Computed values

Cd2ZnSe3 in Imm2, using the Cd2ZnS3 cell parameters; PBE; harmonic average of the effective mass of holes over crystal directions 0.206 m_0
Cd3SnS2Se2 in P3m1; LDA (VWN) (remark: doubtful); harmonic average of the effective mass of holes over crystal directions 0.358 m_0
GaP in R-3m, -2.4% biaxial strain in the (10-10) plane; mBJ; harmonic average of the effective mass of holes over crystal directions 0.315 m_0 [lab value: unstrained GaP (cubic, F-43m): hole mass = 0.6 m_e]
ordered Ga0.5Al0.5P0.25As0.75 in P-4m2, -0.5% biaxial strain parallel to (001); r²SCAN+D3(BJ)-ATM; harmonic average of the effective mass of holes over crystal directions 0.232 m_0